gas-phase reaction HfCl4 + HOSiH2OSiH2OH → Hf(OSiH2OSiH2OH)Cl3 + HCl, path: direct proton transfer from the second OH; second reactant: a molecular model of a pair of neighbouring silanols; surface modeled: silica / transition-state theory with Eckart tunneling on ωB97M-V//ωB97X-D3(BJ) (remark: not checked against measurements; overstated, as the saddle lies below the reactants) / log10 k at 100 °C (high-pressure limit, k in cm³ molecule⁻¹ s⁻¹) -9.6 / log10 k at 200 °C (high-pressure limit, k in cm³ molecule⁻¹ s⁻¹) -9.7 / log10 k at 300 °C (high-pressure limit, k in cm³ molecule⁻¹ s⁻¹) -10.5 / log10 k at 400 °C (high-pressure limit, k in cm³ molecule⁻¹ s⁻¹) -11.2
gas-phase protolysis Pt(MeCp)(CH3)3 + N2H4 → Pt(NH2NH)(MeCp)(CH3)2 + CH4 / transition-state theory with Eckart tunneling on PW6B95-D3(BJ)//ωB97X-D3(BJ) (remark: the same calculation in ωB97M-V missed its lab check on rates) / log10 k at 100 °C (high-pressure limit, k in cm³ molecule⁻¹ s⁻¹) -40.3 / log10 k at 200 °C (high-pressure limit, k in cm³ molecule⁻¹ s⁻¹) -35.2 / log10 k at 300 °C (high-pressure limit, k in cm³ molecule⁻¹ s⁻¹) -31.8 / log10 k at 400 °C (high-pressure limit, k in cm³ molecule⁻¹ s⁻¹) -29.2
bimolecular oxidative-addition reaction between NiCl2(g) and Si2H6(g) producing Ni(SiH3)2Cl2(g) / transition-state theory with Eckart tunneling on ωB97M-V//ωB97X-D3(BJ) (remark: this method missed its lab check on rates; spin-contaminated; part of the path wasn't followed, so the barrier may be higher; needs a change of spin, so may be far slower; may be far slower at low pressure; a path in another spin may be far faster) / decadic logarithm of the infinite-pressure rate coefficient in cm³ s⁻¹ molecule⁻¹ for the singlet route at 100 °C -17.7 / decadic logarithm of the infinite-pressure rate coefficient in cm³ s⁻¹ molecule⁻¹ for the singlet route at 200 °C -16.9 / decadic logarithm of the infinite-pressure rate coefficient in cm³ s⁻¹ molecule⁻¹ for the singlet route at 300 °C -16.4 / decadic logarithm of the infinite-pressure rate coefficient in cm³ s⁻¹ molecule⁻¹ for the singlet route at 400 °C -16.0
gas-phase abstraction Ni(EtCp)2 + H → Ni(cyclo[C(CHCH3)CHCHCHCH])(EtCp) + H2 / transition-state theory with Eckart tunneling on r²SCAN-D4//ωB97X-D3(BJ) (remark: not checked against measurements) / log10 k at 100 °C (high-pressure limit, k in cm³ molecule⁻¹ s⁻¹) -11.6 / log10 k at 200 °C (high-pressure limit, k in cm³ molecule⁻¹ s⁻¹) -11.6 / log10 k at 300 °C (high-pressure limit, k in cm³ molecule⁻¹ s⁻¹) -11.5 / log10 k at 400 °C (high-pressure limit, k in cm³ molecule⁻¹ s⁻¹) -11.4
formation of ZrF3 and CH3F from ZrF4 and CH3 via gas-phase abstraction / transition-state theory with Eckart tunneling on PBE0-D3(BJ)//ωB97X-D3(BJ) (remark: not checked against measurements) / log10 k at 100 °C (high-pressure limit, k in cm³ molecule⁻¹ s⁻¹) -37.9 / log10 k at 200 °C (high-pressure limit, k in cm³ molecule⁻¹ s⁻¹) -32.4 / log10 k at 300 °C (high-pressure limit, k in cm³ molecule⁻¹ s⁻¹) -28.8 / log10 k at 400 °C (high-pressure limit, k in cm³ molecule⁻¹ s⁻¹) -26.3
the gas-phase oxidative addition Ru(CO)4 + CH3CH2I → Ru(C2H5)I(CO)4 / transition-state theory with Eckart tunneling on r²SCAN-D4//ωB97X-D3(BJ) (remark: the same calculation in ωB97M-V missed its lab check on rates; may be far slower at low pressure; backside and radical paths weren't searched) / log10 k at 100 °C (high-pressure limit, k in cm³ molecule⁻¹ s⁻¹) -21.3 / log10 k at 200 °C (high-pressure limit, k in cm³ molecule⁻¹ s⁻¹) -20.0 / log10 k at 300 °C (high-pressure limit, k in cm³ molecule⁻¹ s⁻¹) -19.2 / log10 k at 400 °C (high-pressure limit, k in cm³ molecule⁻¹ s⁻¹) -18.6
ligand-exchange pathway from HfI4 + SiH2Cl2 to HfClI3 + SiH2ClI in the gas phase / transition-state theory with Eckart tunneling on CCSD(T)//ωB97X-D3(BJ) (remark: not checked against measurements; its basis overbinds saddles with such heavy atoms, so the barrier is probably too low) / log10 k at 100 °C (high-pressure limit, k in cm³ molecule⁻¹ s⁻¹) -26.5 / log10 k at 200 °C (high-pressure limit, k in cm³ molecule⁻¹ s⁻¹) -23.9 / log10 k at 300 °C (high-pressure limit, k in cm³ molecule⁻¹ s⁻¹) -22.3 / log10 k at 400 °C (high-pressure limit, k in cm³ molecule⁻¹ s⁻¹) -21.1
gas-phase addition reaction of MoO2I2 with H2 giving Mo(OH)2I2 / transition-state theory with Eckart tunneling on PW6B95-D3(BJ)//ωB97X-D3(BJ) (remark: not checked against measurements; needs a change of spin, so may be far slower; may be far slower at low pressure; a path in another spin may be far faster) / decadic logarithm of the infinite-pressure rate coefficient in cm³ s⁻¹ molecule⁻¹ for the singlet route at 100 °C -40.0 / decadic logarithm of the infinite-pressure rate coefficient in cm³ s⁻¹ molecule⁻¹ for the singlet route at 200 °C -35.3 / decadic logarithm of the infinite-pressure rate coefficient in cm³ s⁻¹ molecule⁻¹ for the singlet route at 300 °C -31.6 / decadic logarithm of the infinite-pressure rate coefficient in cm³ s⁻¹ molecule⁻¹ for the singlet route at 400 °C -28.8
gas-phase abstraction MoO2(acac)2 + H → MoO2(CH3C(O)CHC(CH2)O)(acac) + H2, acac: acetylacetonate / transition-state theory with Eckart tunneling on PBE0-D3(BJ)//ωB97X-D3(BJ) (remark: not checked against measurements) / log10 k at 100 °C (high-pressure limit, k in cm³ molecule⁻¹ s⁻¹) -12.9 / log10 k at 200 °C (high-pressure limit, k in cm³ molecule⁻¹ s⁻¹) -12.5 / log10 k at 300 °C (high-pressure limit, k in cm³ molecule⁻¹ s⁻¹) -12.2 / log10 k at 400 °C (high-pressure limit, k in cm³ molecule⁻¹ s⁻¹) -11.9
gas-phase addition reaction of MoOF4 with SiH2Cl2 giving Mo(SiH2ClO)ClF4 / transition-state theory with Eckart tunneling on PBE0-D3(BJ)//ωB97X-D3(BJ) (remark: not checked against measurements; may be far slower at low pressure) / log10 k at 100 °C (high-pressure limit, k in cm³ molecule⁻¹ s⁻¹) -30.4 / log10 k at 200 °C (high-pressure limit, k in cm³ molecule⁻¹ s⁻¹) -27.1 / log10 k at 300 °C (high-pressure limit, k in cm³ molecule⁻¹ s⁻¹) -24.9 / log10 k at 400 °C (high-pressure limit, k in cm³ molecule⁻¹ s⁻¹) -23.4
gas-phase reaction WF6 + B(OH)(OSiH3)2 → W(OB(OSiH3)2)F5 + HF, second reactant: a molecular model of boron's hydroxyl; surface modeled: silica / transition-state theory with Eckart tunneling on r²SCAN-D4//ωB97X-D3(BJ) (remark: not checked against measurements) / log10 k at 100 °C (high-pressure limit, k in cm³ molecule⁻¹ s⁻¹) -25.6 / log10 k at 200 °C (high-pressure limit, k in cm³ molecule⁻¹ s⁻¹) -23.4 / log10 k at 300 °C (high-pressure limit, k in cm³ molecule⁻¹ s⁻¹) -21.9 / log10 k at 400 °C (high-pressure limit, k in cm³ molecule⁻¹ s⁻¹) -20.9
the gas-phase protolysis Zn(C2H5)2 + HCOOH → Zn(C2H5)(HCOO) + C2H6 / transition-state theory with Eckart tunneling on PBE0-D3(BJ)//ωB97X-D3(BJ) (remark: the same calculation in ωB97M-V missed its lab check on rates) / log10 k at 100 °C (high-pressure limit, k in cm³ molecule⁻¹ s⁻¹) -13.7 / log10 k at 200 °C (high-pressure limit, k in cm³ molecule⁻¹ s⁻¹) -13.9 / log10 k at 300 °C (high-pressure limit, k in cm³ molecule⁻¹ s⁻¹) -14.1 / log10 k at 400 °C (high-pressure limit, k in cm³ molecule⁻¹ s⁻¹) -14.1
gas-phase reaction Si(CH3)3(NHSi(CH3)3) + cyclo[OSiH2OSiH2] → Si(CH3)3(NHSiH2OSiH2OSi(CH3)3), second reactant: a molecular model of a siloxane ring of two Si; surface modeled: silica / transition-state theory with Eckart tunneling on PBE0-D3(BJ)//ωB97X-D3(BJ) (remark: not checked against measurements) / log10 k at 100 °C (high-pressure limit, k in cm³ molecule⁻¹ s⁻¹) -22.4 / log10 k at 200 °C (high-pressure limit, k in cm³ molecule⁻¹ s⁻¹) -21.2 / log10 k at 300 °C (high-pressure limit, k in cm³ molecule⁻¹ s⁻¹) -20.4 / log10 k at 400 °C (high-pressure limit, k in cm³ molecule⁻¹ s⁻¹) -19.8
gas-phase abstraction Ir(acac)(cod) + OH → Ir(cyclo[CH2CH2CHCHCH2CHCHCH])(acac) + H2O, acac: acetylacetonate, cod: 1,5-cyclooctadiene / transition-state theory with Eckart tunneling on ωB97M-V//ωB97X-D3(BJ) (remark: not checked against measurements; overstated, as the saddle lies below the reactants) / log10 k at 100 °C (high-pressure limit, k in cm³ molecule⁻¹ s⁻¹) -11.2 / log10 k at 200 °C (high-pressure limit, k in cm³ molecule⁻¹ s⁻¹) -11.6 / log10 k at 300 °C (high-pressure limit, k in cm³ molecule⁻¹ s⁻¹) -11.8 / log10 k at 400 °C (high-pressure limit, k in cm³ molecule⁻¹ s⁻¹) -11.9
gas-phase reaction of Ni(dmap)2 with atomic hydrogen to give Ni(CH3N(CH3)CH2C(CH3)O)(dmap) and H2, dmap: 1-dimethylamino-2-propoxide / transition-state theory with Eckart tunneling on ωB97M-V//ωB97X-D3(BJ) (remark: not checked against measurements) / log10 k at 100 °C (high-pressure limit, k in cm³ molecule⁻¹ s⁻¹) -11.2 / log10 k at 200 °C (high-pressure limit, k in cm³ molecule⁻¹ s⁻¹) -11.0 / log10 k at 300 °C (high-pressure limit, k in cm³ molecule⁻¹ s⁻¹) -10.8 / log10 k at 400 °C (high-pressure limit, k in cm³ molecule⁻¹ s⁻¹) -10.6
the gas-phase addition MoO2(acac)2 + NH3 → MoO(acac)2(NH2)(OH), acac: acetylacetonate / transition-state theory with Eckart tunneling on PBE0-D3(BJ)//ωB97X-D3(BJ) (remark: not checked against measurements; may be far slower at low pressure) / log10 k at 100 °C (high-pressure limit, k in cm³ molecule⁻¹ s⁻¹) -32.0 / log10 k at 200 °C (high-pressure limit, k in cm³ molecule⁻¹ s⁻¹) -28.4 / log10 k at 300 °C (high-pressure limit, k in cm³ molecule⁻¹ s⁻¹) -25.9 / log10 k at 400 °C (high-pressure limit, k in cm³ molecule⁻¹ s⁻¹) -24.1
gas-phase protolysis Rh(cod)Cp + HCOOH → Rh(HCOO)(cod) + CpH, cod: 1,5-cyclooctadiene / transition-state theory with Eckart tunneling on r²SCAN-D4//ωB97X-D3(BJ) (remark: the same calculation in ωB97M-V missed its lab check on rates; part of the path wasn't followed, so the barrier may be higher) / log10 k at 100 °C (high-pressure limit, k in cm³ molecule⁻¹ s⁻¹) -25.3 / log10 k at 200 °C (high-pressure limit, k in cm³ molecule⁻¹ s⁻¹) -23.2 / log10 k at 300 °C (high-pressure limit, k in cm³ molecule⁻¹ s⁻¹) -21.8 / log10 k at 400 °C (high-pressure limit, k in cm³ molecule⁻¹ s⁻¹) -20.8
silylation channel of the gas-phase SiH(CH3)3 + SiH4 reaction leading to CH3SiH(CH3)SiH3 + CH4 / transition-state theory with Eckart tunneling on ωB97M-V//ωB97X-D3(BJ) (remark: not checked against measurements) / log10 k at 100 °C (high-pressure limit, k in cm³ molecule⁻¹ s⁻¹) -57.3 / log10 k at 200 °C (high-pressure limit, k in cm³ molecule⁻¹ s⁻¹) -47.9 / log10 k at 300 °C (high-pressure limit, k in cm³ molecule⁻¹ s⁻¹) -41.7 / log10 k at 400 °C (high-pressure limit, k in cm³ molecule⁻¹ s⁻¹) -37.3
the gas-phase addition MoO2F2 + SiH4 → Mo(SiH3O)(OH)F2 / transition-state theory with Eckart tunneling on PBE0-D3(BJ)//ωB97X-D3(BJ) (remark: not checked against measurements; needs a change of spin, so may be far slower; may be far slower at low pressure; a path in another spin may be far faster) / decadic logarithm of the infinite-pressure rate coefficient in cm³ s⁻¹ molecule⁻¹ for the singlet route at 100 °C -33.9 / decadic logarithm of the infinite-pressure rate coefficient in cm³ s⁻¹ molecule⁻¹ for the singlet route at 200 °C -29.7 / decadic logarithm of the infinite-pressure rate coefficient in cm³ s⁻¹ molecule⁻¹ for the singlet route at 300 °C -26.8 / decadic logarithm of the infinite-pressure rate coefficient in cm³ s⁻¹ molecule⁻¹ for the singlet route at 400 °C -24.8
gas-phase protolysis Pt(MeCp)(CH3)3 + H2O2 → Pt(MeCp)(CH3)2(OOH) + CH4 / transition-state theory with Eckart tunneling on ωB97M-V//ωB97X-D3(BJ) (remark: this method missed its lab check on rates) / log10 k at 100 °C (high-pressure limit, k in cm³ molecule⁻¹ s⁻¹) -38.0 / log10 k at 200 °C (high-pressure limit, k in cm³ molecule⁻¹ s⁻¹) -33.2 / log10 k at 300 °C (high-pressure limit, k in cm³ molecule⁻¹ s⁻¹) -30.0 / log10 k at 400 °C (high-pressure limit, k in cm³ molecule⁻¹ s⁻¹) -27.7
gas-phase ligand exchange MoH2Cp2 + Al(CH3)3 → MoH(CH3)Cp2 + AlH(CH3)2 / transition-state theory with Eckart tunneling on PW6B95-D3(BJ)//ωB97X-D3(BJ) (remark: not checked against measurements) / log10 k at 100 °C (high-pressure limit, k in cm³ molecule⁻¹ s⁻¹) -33.8 / log10 k at 200 °C (high-pressure limit, k in cm³ molecule⁻¹ s⁻¹) -29.9 / log10 k at 300 °C (high-pressure limit, k in cm³ molecule⁻¹ s⁻¹) -27.4 / log10 k at 400 °C (high-pressure limit, k in cm³ molecule⁻¹ s⁻¹) -25.6
gas-phase conversion of SiCl(CH3)3 to SiI(CH3)3 via protonolysis by HI with release of HCl / transition-state theory with Eckart tunneling on ωB97M-V//ωB97X-D3(BJ) (remark: this method missed its lab check on rates) / log10 k at 100 °C (high-pressure limit, k in cm³ molecule⁻¹ s⁻¹) -35.2 / log10 k at 200 °C (high-pressure limit, k in cm³ molecule⁻¹ s⁻¹) -30.5 / log10 k at 300 °C (high-pressure limit, k in cm³ molecule⁻¹ s⁻¹) -27.4 / log10 k at 400 °C (high-pressure limit, k in cm³ molecule⁻¹ s⁻¹) -25.2
the gas-phase oxidative addition Pt(CH2CHCH2)2 + H2 → PtH2(CH2CHCH2)2 / transition-state theory with Eckart tunneling on CCSD(T)//ωB97X-D3(BJ) (remark: the same calculation in ωB97M-V missed its lab check on rates; may be far slower at low pressure; its basis overbinds saddles with such heavy atoms, so the barrier is probably too low) / log10 k at 100 °C (high-pressure limit, k in cm³ molecule⁻¹ s⁻¹) -22.1 / log10 k at 200 °C (high-pressure limit, k in cm³ molecule⁻¹ s⁻¹) -19.9 / log10 k at 300 °C (high-pressure limit, k in cm³ molecule⁻¹ s⁻¹) -18.5 / log10 k at 400 °C (high-pressure limit, k in cm³ molecule⁻¹ s⁻¹) -17.5
abstraction Ti(CH3)Cl3(g) + H(g) → Ti(CH3)Cl2(g) + HCl(g) / transition-state theory with Eckart tunneling on ωB97M-V//ωB97X-D3(BJ) (remark: not checked against measurements; a far lower saddle may exist) / log10 k at 100 °C (high-pressure limit, k in cm³ molecule⁻¹ s⁻¹) -12.5 / log10 k at 200 °C (high-pressure limit, k in cm³ molecule⁻¹ s⁻¹) -12.0 / log10 k at 300 °C (high-pressure limit, k in cm³ molecule⁻¹ s⁻¹) -11.6 / log10 k at 400 °C (high-pressure limit, k in cm³ molecule⁻¹ s⁻¹) -11.4